Within r2SCAN, cubic MoN₉ (space group Pm-3m) is found to have a lowest zone-center optical phonon frequency of -6 1/cm and a frequency of the highest optical mode at q = 0 neglecting LO–TO splitting of 2266 1/cm.
Within r2SCAN, tetragonal Ti₂BaSb₂ (space group I4/mmm) is found to have a lowest zone-center optical phonon frequency of 77 1/cm and a frequency of the highest optical mode at q = 0 neglecting LO–TO splitting of 248 1/cm.